Simulation summary

compound  space group  case  functional  remark  result
Ru  P6₃/mmc, #194  Pb_Ru at the (101̄2) CTB  PBEsol on r²SCAN geometries  not checked against measurements; the reference site may not be converged  E_seg at the tighter in-plane site of the fault, negative for binding 0.116 eV; minimum segregation energy among sites near the fault, negative if attractive -0.794 eV
bare Mo(110) vs. a-SiO₂ (4.1 OH/nm²)  -  initial uptake of MoCl5 after the inhibitor 1,3-dimethylimidazol-2-ylidene (100 Pa; a layer with a one-molecule gap in each cell wherever it stays), precursor at 10 Pa  transition-state theory on rev-vdW-DF2//r²SCAN+rVV10 (no better than guessing on published processes)  this method missed its lab check on sticking probabilities; first steps on ideal surfaces, not a film's selectivity; one patch of a glass that a learned potential made; the slab has a lower form; this approach missed its lab check on selectivity; uptake on Mo(110) may be too high; uptake on SiO2 may be too low  decadic logarithm of the uptake rate ratio r(Mo(110))/r(SiO₂) at 250 °C 2.0; decadic logarithm of the uptake rate ratio r(Mo(110))/r(SiO₂) at 400 °C 2.5; decadic logarithm of the uptake rate ratio r(Mo(110))/r(SiO₂) at 550 °C 2.8
Si(OH)₂-Si bond hydrolysis on model Si(100) (edge of a Si10 cage, H caps, water as reactant and solvent)  -  3 further explicit waters, in pure water, direct path with no adduct  ωB97M-V/C-PCM//B3LYP-D4  this method missed its lab check  Gibbs free energy of the reactant complex relative to the separated reactants at 25 °C 9.1 kJ/mol; relative Gibbs free energy of transition state 1 at 25 °C (Si–O bond making, Si–Si bond breaking and H transfer, separated reactants = 0) 75.6 kJ/mol; G(intermediate) − G(separated reactants) at 25 °C (bond broken, new group on the center) 65.3 kJ/mol; free energy of the second transition state (2 hydrogen transfers) with respect to the isolated reactants at 25 °C 70.7 kJ/mol; G_rel of the product complex (25 °C, reference: infinitely separated reactants) -78.1 kJ/mol
Pd2Si  P-62m  randomly placed interstitial O atoms, 5.8 per 100 lattice sites  DFT-PBEsol  many defects may have changed form on relaxing; a cell changed shape, which a film might not allow  ρ 9.31 g/cm³; volume change relative to the perfect crystal with the same number of lattice sites (uncertainty at least 0.5 percentage points) 4.3 %
Ti₂AlN  P6₃/mmc, #194  Ru_Al  RPBE on r²SCAN geometries  not checked against measurements  dissolution energy of Ru with elemental bulk Ru and Al as reference states 0.55 eV
polar orthorhombic ZrO₂ (space group 29) with cation-site Gd at 6.25% and compensating O vacancies on 1.56% of the O sublattice  -  (111) film at -2% biaxial strain, one quasi-random Zr30Gd2O63 cell, single domain, axis 1 the long one and 3 along the polarization as counted from fluorite  r²SCAN+rVV10  the polar phase is strongly distorted  electronic (clamped-ion) part of the piezoelectric coefficient e33 0.48 C m⁻²; e33^int -0.48 C m⁻²; clamped-ion elastic stiffness C33 460 GPa
isolated neutral As–Te diatomic system  -  lowest electronic state found  scalar-relativistic r²SCAN  -  energy difference ΔE between the second-lowest and lowest electronic configurations found at a separation of 0.3 Å 0.82 eV; energy difference ΔE between the second-lowest and lowest electronic configurations found at a separation of 0.35 Å 0.30 eV; energy difference ΔE between the second-lowest and lowest electronic configurations found at a separation of 0.45 Å 0.40 eV; energy difference ΔE between the second-lowest and lowest electronic configurations found at a separation of 0.5 Å 0.93 eV; energy difference ΔE between the second-lowest and lowest electronic configurations found at a separation of 0.6 Å 0.03 eV; energy difference ΔE between the second-lowest and lowest electronic configurations found at a separation of 0.7 Å 0.07 eV
intermediate state in Ga-N bond cleavage by HBr(aq) in GaN modeled as the cluster GaCl₂(H₂O)-NH₂  -  3 further explicit waters, etchant at 1 mol/L, its parts already together, a path on which the metal first binds the new group; at this point: with the bond whole and a new group other than water on the metal  ωB97M-V/SMD//B3LYP-D4  -  Ga–N(leaving group) Wiberg bond index 0.51; central Ga atomic charge (IAO) 0.84 e; IAO partial charge of the leaving nitrogen atom -0.79 e; Wiberg bond index of the newly formed Ga–Br bond 0.90
3C-SiC  F4̄3m, #216  Ir_Si, charge +1, no free-carrier scattering, 1e20 defects/cm³  HSE06 (partly with r²SCAN force constants) + T-matrix and Boltzmann transport  the same calculation in r2SCAN missed its lab check on dopants that give free carriers; the defect's scattering is probably a little low; from a small supercell, whose images affect the defect strongly  200 K lattice thermal conductivity 211 W/(m K); 400 K lattice thermal conductivity 152 W/(m K); 600 K lattice thermal conductivity 116 W/(m K)
dissociative electron attachment to gas-phase MoF₅(SH) forming SH⁻ and MoF₅  -  -  ωB97M-V//ωB97X-D3(BJ)  not checked against measurements; far from the other functionals  minimum energy thermochemically required for the reaction at 0 K -1.24 eV
amorphous SiO2 with 4.1 OH per nm²  -  band of the antisymmetric Si-H stretch of SiH3 bonded to O (one mode per cell) at the reacting site before the step O-H* + O-SiH3* → (O)2SiH2* + H2 (earlier: SiH3(NiPr2) binds at O-H and loses NiPr2 as HNiPr2), 1.5 nm² cell  rev-vdW-DF2  one small patch, and a learned potential made the glass  average length of the bonds undergoing the stretching vibration 1.487 angstrom
monoclinic HfO₂  -  Mo_Hf, charge -3, spin 1/2, about C1 symmetry, nucleus: Hf with 7 O at 2.04 to 2.26 Å, 3.82 Å from the atom with the most spin  r²SCAN on HSE06 geometries  this charge is never the stable one  integrated spin magnetization in the atom's Voronoi volume 0.003 electrons
step in which adsorbed CH₃OH and adsorbed I react to give adsorbed CH₃O and adsorbed HI on Mo(110)  -  -  harmonic transition-state theory on optB88-vdW//rev-vdW-DF2  the same calculation in rev-vdW-DF2 missed its lab check on barriers  log10 of the forward rate constant in site⁻¹ s⁻¹ at 200 °C and unit coverages 0.7; log10 of the forward rate constant in site⁻¹ s⁻¹ at 300 °C and unit coverages 2.7; log10 of the forward rate constant in site⁻¹ s⁻¹ at 400 °C and unit coverages 4.1; log10(k_rev/s⁻¹) at 300 °C, per site at unit coverages 9.5
clean W(110)  -  reaction C4H9* + H2 → C4H10 + H* at a full inhibitor layer of butanethiol (bound by BuSH → C4H9* + S* + ½ H2; 2.7 per nm²), 1.48 nm² cell, gas at 10 Pa  transition-state theory on r²SCAN+rVV10  this method missed its lab check on layers' densities and losses; a higher saddle may lie on the way; the loss may only thin the layer  base-10 logarithm of the per-site net rate in s⁻¹ at 150 °C, assuming no competing reactions -0.3; base-10 logarithm of the per-site net rate in s⁻¹ at 250 °C, assuming no competing reactions 2.0; base-10 logarithm of the per-site net rate in s⁻¹ at 350 °C, assuming no competing reactions 2.4; base-10 logarithm of the per-site net rate in s⁻¹ at 450 °C, assuming no competing reactions 2.5
an isolated pair of neutral Cl and Xe atoms  -  lowest electronic state found  scalar-relativistic r²SCAN  -  energy difference ΔE between the second-lowest and lowest electronic configurations found at a separation of 0.25 Å 0.27 eV; energy difference ΔE between the second-lowest and lowest electronic configurations found at a separation of 0.3 Å 0.95 eV; energy difference ΔE between the second-lowest and lowest electronic configurations found at a separation of 0.35 Å 0.22 eV; energy difference ΔE between the second-lowest and lowest electronic configurations found at a separation of 0.4 Å 0.50 eV; energy difference ΔE between the second-lowest and lowest electronic configurations found at a separation of 0.45 Å 0.32 eV; energy difference ΔE between the second-lowest and lowest electronic configurations found at a separation of 0.6 Å 0.21 eV
beta-Si₃N₄  -  (B_Si–Hf_Si) defect complex, charge -1, C1 but nearly Cs symmetry, local vibrational mode: the highest of 3, in a phonon gap  DFT (r2SCAN)  its lab check passed, but had no case like this  ν_harm 818 1/cm; harmonic wavenumber ν̃ after ¹¹B → ¹⁰B isotope substitution of the defect boron atom 827 1/cm
ZnInGaO₄  R3m, #160  Be_In, ordered model, charge -1, Be relaxed off the site  DFT (r2SCAN)  -  Be off-centering distance d_off 0.82 angstrom
hydrogenated amorphous silicon, with 10% H (modelled as H12Si108)  -  reaction Si-H + H2O → Si-OH + H2 of one molecule with one Si-H bond, at one 1.49 Å bond picked as typical, with the attacked Si bonded to H at 1.49, H at 1.49, Si at 2.30 and Si at 2.30 Å, and the leaving H to 1 Si  transition-state theory on r²SCAN+rVV10  not checked against measurements; a learned potential made the glass; some cells of the glass have a lower form; no tunnelling or back reaction  log₁₀ k_eff (effective rate per bond in s⁻¹, equilibrium with 1 bar gas, 400 °C) -6.8; log₁₀ k_eff (effective rate per bond in s⁻¹, equilibrium with 1 bar gas, 900 °C) -1.6
gaseous COBr2  -  name: carbonyl bromide  ωB97X-D3(BJ)  -  ZPE 0.263 eV
gas-phase dissociative ionization e⁻ + TaCl2(NMe2) → TaCl(NMe2) + Cl⁺ + 2 e⁻  -  -  ωB97M-V//ωB97X-D3(BJ)  not checked against measurements; a ground state's spin is unsure; spin-contaminated  minimum energy thermochemically required for the reaction at 0 K 17.82 eV
amorphous TiO₂ film surface with an areal OH density of 4.1/nm²  -  reaction [C6H5N]H* + Ru(EtCp)2 → [C6H5N]Ru(EtCp)* + EtCpH (Ru(EtCp)2 = bis(ethylcyclopentadienyl)ruthenium) at a full inhibitor layer of aniline (bound by aniline + OH* → C6H6N* + H2O; 2.7 per nm²), less one molecule per cell,, 1.46 nm² cell  rev-vdW-DF2//r²SCAN+rVV10  not checked against measurements; an unconfirmed saddle; one patch of a glass that a learned potential made  TS energy relative to separated reactants 1.34 eV; activation energy from the adsorbed state 2.35 eV
N-vacancy defect near the interface of pseudomorphically strained Al₀.₂₅Ga₀.₇₅N on GaN(0001)  -  6.1 Å into the Al0.25Ga0.75N from interface 1, the Ga face, (0001), of GaN against Al0.25Ga0.75N, at a site bonded to 1 Al + 3 Ga  TASK  one site in one model; the same calculation in HSE06 missed its lab check  thermodynamic charge-state transition energy (+1/0) from the valence band top of GaN 2.76 eV; thermodynamic charge-state transition energy (0/-1) from the valence band top of GaN 2.93 eV
gaseous tBu  -  name: tert-butyl radical  ωB97X-D3(BJ)  -  shortest distance between bonded carbon and hydrogen atoms 1.103 angstrom; greatest internuclear distance among the carbon–hydrogen bonds 1.111 angstrom; carbon–carbon bond length 1.497 angstrom
gaseous BaH2  -  name: barium dihydride  ωB97X-D3(BJ)  -  centre-to-ligand Ba–H distance 2.276 angstrom; angle H-Ba-H 118 deg
fluorite CeO₂  -  As_O  r²SCAN with HSE06 band edges  a further charge may be stable; this method missed its lab check  q_max (stable charge states) 7 e
bare Ir(111)  -  surface Ir atom (bonded to 9 Ir, and to Cl of the adsorbate; 0.1 Å above the adsorbate-free surface's top heavy atom; one of 3 alike) beside intact adsorbed SiHCl3, coverage 0.98 per nm²  r²SCAN+rVV10  partly dissociated, with a bond stretched by over 18%; at best metastable, as a reacted form is lower  minimum Ir–Ir bond length 2.68 angstrom; longest Ir-Ir bond distance 2.79 angstrom; distance from surface Ir to the bonded Cl atom of the adsorbate 2.42 angstrom
Ba3Cd2As4  C2/m  r2SCAN structure, axes b < c < a  r²SCAN+SOC + Boltzmann transport with a constant mean free path  not checked against measurements; without dispersion, so weakly bound layers or chains may lie too far apart; its Fermi surface is small, so slight doping could change this greatly; it has a gap, or nearly one, in some functional, so may be no metal  Δρ_⊥/ρ_0 (orbital, averaged over three axes, Bλ = 100 T·nm) 7.0 %; Δρ_⊥/ρ_0 (orbital, averaged over three axes, Bλ = 1000 T·nm) 170 %; orbital Δρ_∥/ρ_0 averaged over three axes at Bℓ = 100 T·nm 3.6 %; orbital Δρ_∥/ρ_0 averaged over three axes at Bℓ = 1000 T·nm 40 %
wurtzite Al₀.₆₇Sc₀.₃₃N with 8.33% Mg and 8.33% Si on the cation sublattice  -  stress-free, one quasi-random Al24Sc16Si4Mg4N48 cell, single domain  DFT-PBEsol  the same calculation in r2SCAN+rVV10 missed its lab check  piezoelectric charge constant d33 37.3 pm/V; piezoelectric charge constant d31 -13.1 pm/V; piezoelectric charge constant d15 -2.8 pm/V; piezoelectric strain coefficient d33,f of a laterally clamped film, along c 17.06 pm/V
the gas-phase dissociative electron attachment e⁻ + CrF → Cr⁻ + F  -  -  ωB97M-V//ωB97X-D3(BJ)  not checked against measurements  minimum energy thermochemically required for the reaction at 0 K 4.41 eV
the gas-phase dissociation ZnCl(OEt) → Zn(OEt) + Cl  -  -  B2GP-PLYP-D3(BJ)//ωB97X-D3(BJ)  not checked against measurements  BDE at 0 K 4.42 eV
LaNi₂Al₃  Cmcm, #63  r2SCAN structure, axes c < b < a  hybrid DFT (HSE06)  -  ballistic-limit conductance per cross-sectional area, current crossing the (001) plane 0.349 ×10¹⁵ S/m²; ballistic-limit conductance per cross-sectional area, current crossing the (100) plane 0.425 ×10¹⁵ S/m²; ballistic-limit conductance per cross-sectional area, current crossing the (010) plane 0.379 ×10¹⁵ S/m²; ballistic-limit conductance per cross-sectional area, current crossing the (110) plane 0.403 ×10¹⁵ S/m²; ballistic-limit conductance per cross-sectional area, current crossing the (101) plane 0.360 ×10¹⁵ S/m²; ballistic-limit conductance per cross-sectional area, current crossing the (011) plane 0.340 ×10¹⁵ S/m²
bare non-crystalline Al₂O₃  -  S atom (in SH; bonded to H, and to Al of the surface) of reacted H2S (split into SH (on Al) and H (on O)), coverage 0.90 per nm²  HSE06 ΔSCF on r²SCAN+rVV10 geometries  its lab check passed, but had no case like this; one small patch, and a learned potential made the glass; other products may be lower  sulfur 2p3/2 ionisation energy referred to the adsorbate-free surface's vacuum level after calibration against a single measured line 167.67 eV